{"formula": "(2×2) reconstruction of clean GaAs(111)A", "case": "reaction Ga(CH3)3(g) → Ga(CH3)2* + CH3* (dissociative adsorption; Ga(CH3)2 goes to the As atom and CH3 to the Ga atom) at two bonded surface atoms (bare Ga and bare As), 1.66 nm² supercell", "xc": "transition-state theory on rev-vdW-DF2//r²SCAN+rVV10", "remark": "r2SCAN+rVV10 missed its lab check on barriers", "log10 of the rate of crossing the barrier in s⁻¹ (from the gas at 1 Torr, per free site, 400 °C)": 0.7, "log10 of the rate of crossing the barrier in s⁻¹ (from the gas at 1 Torr, per free site, 550 °C)": 0.4, "log10 of the rate of crossing the barrier in s⁻¹ (from the gas at 1 Torr, per free site, 700 °C)": 0.3, "log10 of the rate constant of crossing the barrier in s⁻¹ (from the adsorbed state, 400 °C)": 9.7, "log10 of the rate constant of crossing the barrier in s⁻¹ (from the adsorbed state, 550 °C)": 10.0, "log10 of the rate constant of crossing the barrier in s⁻¹ (from the adsorbed state, 700 °C)": 10.2}
{"formula": "the reaction Ru(CH2CHCH2)2(cod)* → Ru(cyclo[CCH2CH2CHCHCH2CH2CH])(CH2CHCH2)2* + H* on Ru(0001) precovered with 7.5 O per nm²", "case": "1.59 nm² cell, cod: 1,5-cyclooctadiene", "xc": "rev-vdW-DF2", "remark": "this method missed its lab check on clean surfaces' barriers; the barrier may be too high, as the path starts above the reactants' lowest state; any barrier to entering the layer is left out", "energy of the transition state relative to the gas-phase reactant [eV]": -0.11}
{"formula": "shorted capacitor of wurtzite Al0.67Sc0.33N (0001) on Pt(111) and under W-ended WN(0001)", "case": "8 cation planes thick, ordered alloy with zigzag chains of the rarer cation, fcc Pt and NiAs-type WN strained to fit the film, abrupt single-domain model, polarized toward the top interface", "xc": "r²SCAN+rVV10", "remark": "the same calculation in HSE06 missed its lab check", "electron barrier (interface that the polarization points away from) [eV]": 1.81, "electron barrier (interface that the polarization points toward) [eV]": 1.50, "hole barrier (interface that the polarization points away from) [eV]": 1.42, "hole barrier (interface that the polarization points toward) [eV]": 1.74}
{"formula": "aqueous cleavage of the Si-H bond of Si(OSiH3)2(SiH3)-H (a cluster model of silicon's native oxide) by acid hydrolysis with H3O⁺", "case": "3 extra explicit H2O, [etchant] = 1 M, direct route, no adduct", "xc": "ωB97M-V/C-PCM//B3LYP-D4", "remark": "this method missed its lab check; probably too high, as the hydronium must stay beside the bond", "Gibbs energy of the reactant complex relative to the separated reactants (25 °C) [kJ/mol]": 49.4, "Gibbs energy of the transition state relative to the separated reactants (Si-O forms, Si-H breaks and 3 H transfers, 25 °C) [kJ/mol]": 127.5, "Gibbs energy of the product complex relative to the separated reactants (25 °C) [kJ/mol]": -40.8}